NiTiWO6 [P-31c, #163] was studied in r2SCAN+U, where its CBM effective mass equals 3.40 m₀.
ordered BaTe0.5Se0.5 [R3m, #160] was studied in r2SCAN+rVV10, where its CBM effective mass equals 0.52 m₀.